vdW-DF2 run on Au2Ti(101) slab (I4/mmm), 6.3 Å film finished: magnetic moment = 0.3 μB per atom
vdW-DF3-opt2 run on Pb4SnSTe4 (Cm) (remark: doubtful) finished: hole mass (harmonic mean over directions) = 0.091 m_e
r²SCAN run on CuAu-type IrNb, Ti on the Nb site (Ti_Nb), 1 in 16 finished: substitution energy = -0.5 eV
r²SCAN+rVV10 run on Cd2Hg2Se5Zn(100) slab (I-4m2), 4.2 Å film finished: calculated band gap = 1.7 eV